Computed values

| compound | system | theory | remark | result |
|---|---|---|---|---|
| wurtzite ZnO with Na on 16.7% of the cation sites and Y on 16.7% of the cation sites | stress-free, one quasi-random Zn32Na8Y8O48 cell, uniform polarization reversal through the layered hexagonal structure | LDA | not checked against measurements | polarisation switching barrier 42.6 meV per formula unit; energy of the polarization-reversed state with respect to the starting state, for a fixed dopant arrangement -8.2 meV per formula unit; half of the polarisation reversal 2P_s along the c-axis 66.9 μC cm⁻² |
| wurtzite AlN co-doped with Mg (8.33% of cation sites) and Si (8.33% of cation sites) | (0001) film with ε_xx = ε_yy = -3% in the film plane, one Al40Mg4Si4N48 SQS supercell, all dipoles reversed together via the layered hexagonal structure | r²SCAN | not checked against measurements | polarisation switching barrier 664.9 meV per formula unit; energy of the polarization-reversed state with respect to the starting state, for a fixed dopant arrangement 2.1 meV per formula unit; half of the polarisation reversal 2P_s along the c-axis 149.5 μC cm⁻² |
| wurtzite AlN co-doped with Zn (25% of cation sites) and Sn (25% of cation sites) | zero external stress, single Al24Zn12Sn12N48 SQS cell, lowest-lying free (unconstrained) switching path found, 48-f.u. cell | r²SCAN | not checked against measurements | polarisation switching barrier 86.4 meV per formula unit |
| wurtzite GaN with Ca on 16.7% of the cation sites and Zr on 16.7% of the cation sites | (0001) film at 0% biaxial strain, one quasi-random Ga32Ca8Zr8N48 cell, uniform polarization reversal through the layered hexagonal structure | r²SCAN | not checked against measurements | polarisation switching barrier 328.6 meV per formula unit; energy of the polarization-reversed state with respect to the starting state, for a fixed dopant arrangement -2.4 meV per formula unit; half of the polarisation reversal 2P_s along the c-axis 112.9 μC cm⁻² |
| wurtzite AlN co-doped with Mg (16.7% of cation sites) and Hf (16.7% of cation sites) | film orientation (0001), +1% biaxial strain, single quasi-random Al32Mg8Hf8N48 supercell, lowest unconstrained path located for switching 48 formula units | LDA | not checked against measurements | polarisation switching barrier 58.0 meV per formula unit |
| ZnO (wurtzite), Ce content 2.08% of cation sites, compensating cation vacancies 2.08% of cation sites | zero external stress, single Zn46CeO48 SQS cell, lowest-lying free (unconstrained) switching path found, 48-f.u. cell | r2SCAN+rVV10 | not checked against measurements | polarisation switching barrier 60.7 meV per formula unit |
| polar orthorhombic Pca21 phase of ZrO2 codoped with nitrogen on 1.56% and hydrogen on 1.56% of the anion sites | zero stress, Zr32O62NH supercell, homogeneous switching with the polar and spacer layers exchanging roles | GGA-PBEsol | not checked against measurements | polarisation switching barrier 47.8 meV per formula unit; energy of the polarization-reversed state with respect to the starting state, for a fixed dopant arrangement 17.5 meV per formula unit; half of the polarisation reversal 2P_s along the c-axis 54.0 μC cm⁻² |
| HfO2:(Sc,P) in the polar Pca2₁ phase, on 3.12% and 3.12% of cation sites respectively | fully relaxed, one Hf30ScPO64 SQS, uniform shift-across (SA) switching path through Pbcm, O passing through the cation planes | r2SCAN+rVV10 | not checked against measurements | polarisation switching barrier 169.0 meV per formula unit; energy of the polarization-reversed state with respect to the starting state, for a fixed dopant arrangement 0.5 meV per formula unit; half of the polarisation reversal 2P_s along the c-axis 74.4 μC cm⁻² |
| polar orthorhombic HfO2 (space group 29) with cation-site Sc at 6.25% and compensating O vacancies on 1.56% of the O sublattice | (001) epitaxial film, biaxial strain of +1%, alloy modelled by one Hf30Sc2O63 SQS, spatially uniform switching by oxygen transit through the metal planes, via Pbcm | r2SCAN+rVV10 | not checked against measurements | polarisation switching barrier 168.3 meV per formula unit; energy of the polarization-reversed state with respect to the starting state, for a fixed dopant arrangement 1.9 meV per formula unit; half of the polarisation reversal 2P_s along the c-axis 68.4 μC cm⁻² |
| wurtzite GaN co-doped with Be (4.17% of cation sites) and Ti (4.17% of cation sites) | fully relaxed, one Ga44Be2Ti2N48 SQS, uniform switching through the layered hexagonal (P6_3/mmc) structure | r²SCAN | not checked against measurements | polarisation switching barrier 440.3 meV per formula unit; energy of the polarization-reversed state with respect to the starting state, for a fixed dopant arrangement -0.7 meV per formula unit; half of the polarisation reversal 2P_s along the c-axis 133.8 μC cm⁻² |
| polar orthorhombic ZrO2 (space group 29) with cation-site Ba at 6.25% and compensating O vacancies on 3.12% of the O sublattice | film orientation (001), 0% biaxial strain, single quasi-random Zr30Ba2O62 supercell, lowest unconstrained path located for switching 32 formula units | HSE06 on r2SCAN+rVV10 geometries | not checked against measurements | polarisation switching barrier 33.5 meV per formula unit |
| ZrO2:(Mg,Mo) in the polar Pca2₁ phase, on 3.12% and 3.12% of cation sites respectively | zero external stress, single Zr30MgMoO64 SQS cell, lowest-lying free (unconstrained) switching path found, 32-f.u. cell | HSE06 on r2SCAN+rVV10 geometries | not checked against measurements | polarisation switching barrier 14.2 meV per formula unit |
| ZrO2:(Sr,Nb) in the polar Pca2₁ phase, on 3.12% and 6.25% of cation sites respectively | zero external stress, single Zr29Nb2SrO64 SQS cell, lowest-lying free (unconstrained) switching path found, 32-f.u. cell | LDA | not checked against measurements | polarisation switching barrier 26.6 meV per formula unit |
| polar orthorhombic (Pca21) ZrO2 with Sr on 6.25% of the cation sites and compensating vacancies on 3.12% of the O sites | (001) film at +2% biaxial strain, one quasi-random Zr30Sr2O62 cell, lowest unconstrained path found for polarization reversal in 32 formula units | GGA-PBEsol | not checked against measurements | polarisation switching barrier 28.9 meV per formula unit |
| wurtzite ZnO with Na on 4.17% of the cation sites and Al on 4.17% of the cation sites | stress-free, one quasi-random Zn44Na2Al2O48 cell, lowest unconstrained path found for polarization reversal in 48 formula units | HSE06 on r2SCAN+rVV10 geometries | not checked against measurements | polarisation switching barrier 47.5 meV per formula unit |
| wurtzite ZnO with 25% Be on the cation sublattice | film orientation (0001), -2% biaxial strain, single quasi-random Zn36Be12O48 supercell, lowest unconstrained path located for switching 48 formula units | HSE06 on r2SCAN+rVV10 geometries | not checked against measurements | polarisation switching barrier 40.1 meV per formula unit |